Calculated properties

* Ni3Rh2(10-11) (R-3m), 4.5 Å film: DFT (PBEsol) average nearest-neighbor distance 2.413 angstrom, extent of the slab's atomic coordinates along the surface normal 3.623 angstrom, minimum interatomic distance 2.365 angstrom
* Pd4Au5 (Immm), (010) surface, 8.5 Å film: r2SCAN meta-GGA average nearest-neighbor distance 2.764 angstrom, extent of the slab's atomic coordinates along the surface normal 7.134 angstrom, minimum interatomic distance 2.744 angstrom
* Al4NiSc2Si2, (001)-oriented film, about 9 Å thick (on the ordered crystal's own axes), with Mg for the outermost Sc: DFT (PBEsol) average nearest-neighbor distance 2.567 angstrom, out-of-plane distance between the outermost atoms 7.264 angstrom, nearest-neighbour distance from a substitution site to the rest of the slab 2.846 angstrom
* α-AlLiO6Si2(001), 7.4 Å film: HSE06 hybrid DFT average nearest-neighbor distance 1.656 angstrom, extent of the slab's atomic coordinates along the surface normal 6.864 angstrom, minimum interatomic distance 1.545 angstrom
* Sr8Ag (I4/mmm), (100) surface, 20.5 Å film: r2SCAN meta-GGA average nearest-neighbor distance 3.802 angstrom, extent of the slab's atomic coordinates along the surface normal 20.03 angstrom, minimum interatomic distance 3.543 angstrom
* AlAu4MgZn2(10-10) (R-3m), 6.5 Å film: r2SCAN meta-GGA average nearest-neighbor distance 2.628 angstrom, extent of the slab's atomic coordinates along the surface normal 5.555 angstrom, minimum interatomic distance 2.514 angstrom
* MgNi2Zr(110) (Fm-3m), 8.7 Å film: r2SCAN meta-GGA average nearest-neighbor distance 2.574 angstrom, extent of the slab's atomic coordinates along the surface normal 6.844 angstrom, minimum interatomic distance 2.528 angstrom
* Ag4Al3, (100)-oriented film, about 11 Å thick ({211} on the underlying cubic axes), with Li for the outermost Ag: DFT (PBEsol) average nearest-neighbor distance 2.684 angstrom, out-of-plane distance between the outermost atoms 10.08 angstrom, nearest-neighbour distance from a substitution site to the rest of the slab 2.673 angstrom